DFT results

| compound | symmetry | system | method | remark | result |
|---|---|---|---|---|---|
| VCoB2 | I-4m2, #119 | 7.5 GPa | PET-MAD-S 1.6 (machine-learned potential) | - | V/N 8.0 Å³ per atom |
| Co3Pd | P-3m1, #164 | - | GGA-PBE | doubtful: it includes the strain energy of another functional's geometry | E_f 0.10 eV atom⁻¹ |
| ordered W0.5Mo0.5O3 | Amm2, #38 | - | HSE06@PBE | - | theoretical smallest direct gap 3.094 eV |
| CoSb6S2 | P-62m | - | PET-OMat-S (machine-learned potential) | without LO-TO splitting | highest phonon wavenumber at q = 0 (without LO–TO splitting) 158 1/cm |
| Fe2Co3Pt3 | P4mm | +0.5% uniaxial strain along [100] | GGA-PBEsol | - | N(E) within ~0.2 eV of E_F 0.835 states/eV per atom; DOS spin polarization near E_F -36.26 %; highest spin moment of any atom 2.902 Bohr magnetons; E_strained − E_unstrained 0.192 meV atom⁻¹; applied uniaxial stress (σ > 0 for tension) 0.943 GPa |
| ordered HgS0.5Se0.5 | R-3m, #166 | - | PET-MAD-S 1.6 (machine-learned potential) | - | modulus of rigidity (Hill average) 15.25 GPa; isotropic Young's modulus in the Voigt–Reuss–Hill (VRH) scheme 42.45 GPa; elastic constant C11 89.28 GPa; elastic constant C12 55.40 GPa; elastic constant C13 50.30 GPa; elastic constant C33 96.38 GPa |
| Cs3ZnCl5 | I4/mcm, #140 | - | GGA-PBE | - | theoretical smallest direct gap 4.518 eV |
| FeCo3 | P4/mmm, #123 | - | GGA-PBE | - | N(E) within ~0.2 eV of E_F 1.071 states/eV per atom; ⟨v_F⟩ 3.078 10⁵ m/s; DOS spin polarization near E_F -67.96 %; highest spin moment of any atom 2.572 Bohr magnetons; energy relative to the Pmm2 phase -20.47 meV atom⁻¹ |